YCu₂Si₂ (I4/mmm, No. 139), (112) slab by r²SCAN => γ_surf 1.54 J/m²
CdSe (P6₂22, No. 180), (202̄3) slab by r2SCAN+rVV10 => γ_surf 0.52 J/m²
Zr₃Ru (P4/mmm, No. 123), (102) slab by r²SCAN => γ_surf 1.75 J/m²
CaBiO₃ (P2₁/c, No. 14), (113̄) slab by r2SCAN+rVV10 => γ_surf 0.97 J/m²
ordered Ba₀.₅Sr₀.₅Dy₂O₄ (Pmc2₁, No. 26), (023) slab by r²SCAN => γ_surf 1.18 J/m²
SrGaGeH (P3m1), (11-20) surface by r2SCAN+rVV10 => γ_surf 0.99 J/m²
Mg₆Au (Cmcm, No. 63), (001) slab by r²SCAN => γ_surf 0.89 J/m²
Ti₆IrAu (Pm3̄, No. 200), (111) slab by r²SCAN => γ_surf 2.10 J/m²
Ag₄SnSe₄ (Cmcm, No. 63), (110) slab by r2SCAN+rVV10 => γ_surf 0.31 J/m²
Ti₄N (C2/m, No. 12), (201̄) slab by r²SCAN => γ_surf 2.13 J/m²
Sr₃Bi₂O (Cmcm, No. 63), (150) slab by r2SCAN+rVV10 => γ_surf 0.61 J/m²
RbCrV₂O₇ (P2/c, No. 13), (100) slab by r2SCAN+U => γ_surf 0.29 J/m²
NbCrSi (P6̄2m, No. 189), (112̄0) slab, spin-unpolarized by GGA-PBEsol => γ_surf 3.19 J/m²
Ho₃N₂Se (P6₃/mmc, No. 194), (101̄0) slab by r²SCAN => γ_surf 1.16 J/m²
Cu₂GeTeS₂ (Cc, No. 9), (112̄) slab by r2SCAN+rVV10 => γ_surf 0.48 J/m²
Ni2TiO4 (Fd-3m), (210) surface by r²SCAN (remark: may be polar) => γ_surf 1.67 J/m²
Cu₃Ru₄O₁₂ (Im3̄, No. 204), (301) slab by r²SCAN => γ_surf 1.51 J/m²
Cu₂ZnSiTe₂Se₂ (Fmm2, No. 42), (001) slab by r2SCAN+rVV10 => γ_surf 0.54 J/m²
zincblende HgTe, (211) slab by r²SCAN => γ_surf 0.19 J/m²
Fe₆Ge₂B (P6̄2m, No. 189), (112̄1) slab by r²SCAN => γ_surf 1.73 J/m²
ZnNiP4O12 (C2/c), (10-2) surface by r2SCAN+U => γ_surf 0.96 J/m²
AgMg₂InTe₄ (I4̄2m, No. 121), (110) slab by r²SCAN => γ_surf 0.33 J/m²
HfMoSb₄ (Cm, No. 8), (203̄) slab by LDA => γ_surf 1.16 J/m²
Y4Co3Ga16 (P4/mmm), (001) surface, no spin by r²SCAN => γ_surf 1.12 J/m²